crystal & symmetry & theory & calculated VBM–CBM gap [eV] \\
\hline
BMoW & P4/mbm, No. 127 & HISS & 0.00 \\